Computed values

cubic GaO6Sr2V in Fm-3m, #225 was studied in r2SCAN, where its highest polar longitudinal frequency equals 745 cm-1.
Within r2SCAN, KSH in P21/m is found to have a highest polar longitudinal frequency of 2647 cm-1.
rhombohedral Cr3RhS6 in R-3, #148 was studied in r²SCAN and HSE06, where its highest polar longitudinal frequency equals 385 cm-1.
monoclinic C4H5LiO6 (lithium bitartrate) in P21, #4 was studied in r²SCAN and r²SCAN+rVV10, where its highest polar longitudinal frequency equals 3463 cm-1.
Within r2SCAN, monoclinic In2Na3O12P3 in C2/c, #15 is found to have a highest polar longitudinal frequency of 1174 cm-1.
rhombohedral Hf2Ru3Sb2 in R3m, #160 was studied in r2SCAN, where its highest polar longitudinal frequency equals 260 cm-1.
Within r²SCAN and HSE06, Y3GeO7 in C2221 is found to have a highest polar longitudinal frequency of 733 cm-1.
Within r2SCAN, NaCuO2 in C2/m is found to have a highest polar longitudinal frequency of 723 cm-1.
As measured, AgBr (Fm-3m) has a zone-centre LO phonon of 139 cm⁻¹ (low-temperature value where available). Within r2SCAN, rock-salt AgBr in Fm-3m is found to have a highest polar longitudinal frequency of 127 cm-1.
YBi3S6 in P21/m was studied in r²SCAN and r²SCAN+rVV10, where its highest polar longitudinal frequency equals 320 cm-1.
triclinic AgInS5Zn3 in P1, #1 was studied in r2SCAN, where its highest polar longitudinal frequency equals 352 cm-1.
cubic Ca6O8Ti in Fm-3m, #225 was studied in r2SCAN, where its highest polar longitudinal frequency equals 614 cm-1.
Within r²SCAN+U and HSE06, triclinic CoMgO8P2Sr in P-1, #2 is found to have a highest polar longitudinal frequency of 1171 cm-1.
Mg3BN3 in P63/m was studied in r2SCAN, where its highest polar longitudinal frequency equals 1115 cm-1.
Within r²SCAN and r²SCAN+rVV10, RbAuCl4 in C2/c is found to have a highest polar longitudinal frequency of 361 cm-1.
Within r²SCAN+U and HSE06, monoclinic FeTaO4 (iron orthotantalate) in P2/c, #13 is found to have a highest polar longitudinal frequency of 828 cm-1.